{"formula": "Y2Pt4Al5", "sg": "Fmmm, no. 69", "xc": "DFT (r2SCAN)", "states at Fermi level with spin-orbit coupling [per eV per atom]": 0.33, "cohesive energy with spin-orbit coupling [eV/atom]": 5.33}
{"formula": "ZrAtBr2", "sg": "Ama2, no. 40", "xc": "r2SCAN+rVV10", "states at Fermi level with spin-orbit coupling [per eV per atom]": 0.14}
{"formula": "YAuSn", "sg": "P63mc", "xc": "DFT (r2SCAN)", "states at Fermi level with spin-orbit coupling [per eV per atom]": 0.12}
{"formula": "FrInTe", "sg": "Cmcm, no. 63", "xc": "r2SCAN+rVV10", "states at Fermi level with spin-orbit coupling [per eV per atom]": 0.04}
{"formula": "Mg4AuBi", "sg": "Pmc2_1, no. 26", "xc": "DFT (r2SCAN)", "states at Fermi level with spin-orbit coupling [per eV per atom]": 0.22}
{"formula": "Ti4TaAl5", "sg": "P4/mmm", "xc": "DFT (r2SCAN)", "states at Fermi level with spin-orbit coupling [per eV per atom]": 0.70, "cohesive energy with spin-orbit coupling [eV/atom]": 4.82}
{"formula": "MnSb3", "sg": "Pnma, no. 62", "xc": "DFT (r2SCAN)", "states at Fermi level with spin-orbit coupling [per eV per atom]": 0.36}
{"formula": "Hf2Mn3Si", "sg": "C2/m, no. 12", "xc": "DFT (r2SCAN)", "states at Fermi level with spin-orbit coupling [per eV per atom]": 0.66, "cohesive energy with spin-orbit coupling [eV/atom]": 4.80}
{"formula": "Sr3AlSn3", "sg": "C2/m", "xc": "DFT (r2SCAN)", "states at Fermi level with spin-orbit coupling [per eV per atom]": 0.25}
{"formula": "La2Co2Sn2C", "sg": "C2/m, no. 12", "xc": "DFT (r2SCAN)", "states at Fermi level with spin-orbit coupling [per eV per atom]": 0.57}
{"formula": "HfZrAl2", "sg": "P4/mmm", "xc": "DFT (r2SCAN)", "states at Fermi level with spin-orbit coupling [per eV per atom]": 0.67, "cohesive energy with spin-orbit coupling [eV/atom]": 5.13}
{"formula": "Hf4AlC2O", "sg": "P-6m2, no. 187", "xc": "DFT (r2SCAN)", "states at Fermi level with spin-orbit coupling [per eV per atom]": 0.28, "cohesive energy with spin-orbit coupling [eV/atom]": 7.05}
{"formula": "Sc4IrPt5", "sg": "C2/m, no. 12", "xc": "DFT (r2SCAN)", "states at Fermi level with spin-orbit coupling [per eV per atom]": 0.34, "cohesive energy with spin-orbit coupling [eV/atom]": 5.92}
{"formula": "Ti2FeCo2IrAl2", "sg": "P-4m2, no. 115", "xc": "DFT (r2SCAN)", "states at Fermi level with spin-orbit coupling [per eV per atom]": 0.26, "cohesive energy with spin-orbit coupling [eV/atom]": 5.26}
{"formula": "Co4AuAl5", "sg": "P4/mmm, no. 123", "xc": "DFT (r2SCAN)", "states at Fermi level with spin-orbit coupling [per eV per atom]": 0.24}
{"formula": "Y4NiPt3", "sg": "Pm, no. 6", "xc": "DFT (r2SCAN)", "states at Fermi level with spin-orbit coupling [per eV per atom]": 0.61, "cohesive energy with spin-orbit coupling [eV/atom]": 5.63}
{"formula": "TaMnSi2", "sg": "Immm, no. 71", "xc": "DFT (r2SCAN)", "states at Fermi level with spin-orbit coupling [per eV per atom]": 0.37, "cohesive energy with spin-orbit coupling [eV/atom]": 5.46}
{"formula": "RhZr2Te4", "sg": "C2/m, no. 12", "xc": "r2SCAN+rVV10", "states at Fermi level with spin-orbit coupling [per eV per atom]": 0.59}
{"formula": "Hf2Ni2Pt", "sg": "P4/mbm, no. 127", "xc": "DFT (r2SCAN)", "states at Fermi level with spin-orbit coupling [per eV per atom]": 0.73, "cohesive energy with spin-orbit coupling [eV/atom]": 6.02}
{"formula": "YbGa2Al2", "sg": "I4/mmm, no. 139", "xc": "DFT (r2SCAN)", "states at Fermi level with spin-orbit coupling [per eV per atom]": 0.42}
{"formula": "La4IrCu", "sg": "P2_1/m, no. 11", "xc": "DFT (r2SCAN)", "states at Fermi level with spin-orbit coupling [per eV per atom]": 1.11, "cohesive energy with spin-orbit coupling [eV/atom]": 4.64}
{"formula": "HgTl2Te", "sg": "R-3m, no. 166", "xc": "r2SCAN+rVV10", "states at Fermi level with spin-orbit coupling [per eV per atom]": 0.005}
{"formula": "HfTiSi2", "sg": "P21/m", "xc": "DFT (r2SCAN)", "states at Fermi level with spin-orbit coupling [per eV per atom]": 0.22, "cohesive energy with spin-orbit coupling [eV/atom]": 5.80}
{"formula": "Fe4NiPt", "sg": "Pmmm", "xc": "DFT (r2SCAN)", "states at Fermi level with spin-orbit coupling [per eV per atom]": 0.58, "cohesive energy with spin-orbit coupling [eV/atom]": 4.80}